First-principles data

[ωB97M-V/SMD//B3LYP-D4] the third transition state in the aqueous cleavage of the Si-N bond of Si(NHSiH3)2F-NHSiH3 (a cluster model of silicon nitride) by water (helped by HF), 3 further explicit waters, etchant at 1 mol/L, associative path; at this point: Si-N breaks: Si-N Wiberg bond order (bond to the leaving group) = 0.16, intrinsic atomic orbital charge on the central Si = 1.84 e, intrinsic atomic orbital charge on the leaving N = -0.99 e
[ωB97M-V/SMD//B3LYP-D4] second transition state in the aqueous cleavage of the Si-N bond of Si(OSiH3)2(OH)-NHSiH3 (a cluster model of silicon oxynitride) by acid hydrolysis with H3O⁺, 3 further explicit waters, etchant at 1 mol/L, associative path; at this point: Si-N breaks and H transfer: Si-N Wiberg bond order (bond to the leaving group) = 0.18, intrinsic atomic orbital charge on the central Si = 1.92 e, intrinsic atomic orbital charge on the leaving N = -0.98 e
[ωB97M-V/SMD//B3LYP-D4] the second transition state in the aqueous cleavage of the Si-N bond of Si(NH2)3-NH2 (a cluster model of silicon nitride) by water (helped by ethylenediamine), 3 further explicit waters, etchant at 1 mol/L, associative path; at this point: H transfer: Si-N Wiberg bond order (bond to the leaving group) = 0.52, intrinsic atomic orbital charge on the central Si = 1.70 e, intrinsic atomic orbital charge on the leaving N = -0.90 e
[ωB97M-V/SMD//B3LYP-D4] the intermediate in the aqueous cleavage of the Si-N bond of Si(OH)3-NH2 (a cluster model of silicon nitride) by water, 3 further explicit waters, in pure water, associative path; at this point: adduct: Si-N Wiberg bond order (bond to the leaving group) = 0.41, intrinsic atomic orbital charge on the central Si = 1.86 e, intrinsic atomic orbital charge on the leaving N = -0.76 e
[ωB97M-V/SMD//B3LYP-D4] the first transition state in the aqueous cleavage of the Si-N bond of Si(NH2)2-NH in the ring Si(NH2)2NH(SiH2NH) (a cluster model of silicon nitride) by H3PO4, 3 further explicit waters, etchant at 1 mol/L, associative path; at this point: Si-O forms: Si-N Wiberg bond order (bond to the leaving group) = 0.77, intrinsic atomic orbital charge on the central Si = 1.73 e, intrinsic atomic orbital charge on the leaving N = -1.20 e, Si-O Wiberg bond order (forming bond) = 0.13
[ωB97M-V/SMD//B3LYP-D4] third transition state in the aqueous cleavage of the Si-N bond of Si(NH2)2F-NHSiH3 (a cluster model of silicon nitride) by water, 3 further explicit waters, in pure water, associative path; at this point: H transfer: Si-N Wiberg bond order (bond to the leaving group) = 0.54, intrinsic atomic orbital charge on the central Si = 1.81 e, intrinsic atomic orbital charge on the leaving N = -1.04 e
[ωB97M-V/SMD//B3LYP-D4] first transition state in the aqueous cleavage of the Si-N bond of Si(OSiH3)2(NH2)-NHSiH3 (a cluster model of silicon oxynitride) by H3PO4, 3 further explicit waters, etchant at 1 mol/L, associative path; at this point: Si-O forms: Si-N Wiberg bond order (bond to the leaving group) = 0.85, intrinsic atomic orbital charge on the central Si = 1.85 e, intrinsic atomic orbital charge on the leaving N = -1.18 e, Si-O Wiberg bond order (forming bond) = 0.15
[ωB97M-V/SMD//B3LYP-D4] third transition state for Si–N bond cleavage in Si(NH2)3-NHBH2 (SiBN cluster model) by H3PO4 in water, 3 further explicit waters, etchant at 1 mol/L, associative path; at this point: Si-N breaks: Si-N Wiberg bond order (bond to the leaving group) = 0.18, intrinsic atomic orbital charge on the central Si = 1.81 e, intrinsic atomic orbital charge on the leaving N = -0.80 e
[ωB97M-V/SMD//B3LYP-D4] second transition state in the aqueous cleavage of the Si-N bond of Si(OH)2-NH in the ring Si(OH)2NH(SiH2NH) (a cluster model of silicon nitride) by OH⁻, 3 further explicit waters, etchant at 1 mol/L, associative path; at this point: Si-N breaks and 2 H transfers: Si-N Wiberg bond order (bond to the leaving group) = 0.43, intrinsic atomic orbital charge on the central Si = 1.79 e, intrinsic atomic orbital charge on the leaving N = -1.11 e
[ωB97M-V/SMD//B3LYP-D4] third activated complex formed as H3PO4 breaks the Si–N bond of Si(NH2)3-NH2 (a cluster mimicking silicon nitride) in aqueous solution, 3 further explicit waters, etchant at 1 mol/L, associative path; at this point: Si-O forms: Si-N Wiberg bond order (bond to the leaving group) = 0.50, intrinsic atomic orbital charge on the central Si = 1.74 e, intrinsic atomic orbital charge on the leaving N = -0.76 e, Si-O Wiberg bond order (forming bond) = 0.17
[ωB97M-V/SMD//B3LYP-D4] fifth transition state in the aqueous cleavage of the Si-N bond of Si(NH2)2(OH)-N(SiH3)2 (a cluster model of silicon nitride) by water (helped by H3PO4), 3 further explicit waters, etchant at 1 mol/L, associative path; at this point: Si-O breaks: Si-N Wiberg bond order (bond to the leaving group) = 0.67, intrinsic atomic orbital charge on the central Si = 1.76 e, intrinsic atomic orbital charge on the leaving N = -1.33 e
[ωB97M-V/SMD//B3LYP-D4] the second intermediate in the aqueous cleavage of the Si-N bond of Si(OSi(OH)3)(OH)2-NHSiH3 (a cluster model of nitride with silica on it) by water, 3 further explicit waters, in pure water, associative path; at this point: adduct: Si-N Wiberg bond order (bond to the leaving group) = 0.39, intrinsic atomic orbital charge on the central Si = 1.86 e, intrinsic atomic orbital charge on the leaving N = -0.93 e